formula & symmetry & method & result \\
\hline
orthorhombic Ga$_2$AlAs$_3$ & Imm2, No. 44 & GGA-PBEsol & lattice parameter a 4.023 Å; unit-cell parameter b 12.07 Å; unit-cell edge length c 5.686 Å; calculated density 4.706 g/cm^3; average nearest-neighbor distance ⟨d$_{NN}$⟩ 2.460 Å \\
Ge5SiN8 & I-4 & GGA-PBE & lattice parameter a 6.830 Å; unit-cell edge length c 6.768 Å; calculated density 5.294 g/cm^3; average nearest-neighbor distance ⟨d$_{NN}$⟩ 1.819 Å \\